First-principles data

formula, space group, system, theory, remark, maximum zone-center phonon frequency (no LO-TO splitting) [cm-1]
Ga5AlP3As3, P3m1, -, DFT (r2SCAN), without LO-TO splitting, 449
TiRh3, Pm-3m, -3% uniaxial strain along [001], hybrid DFT (HSE06), without LO-TO splitting, 243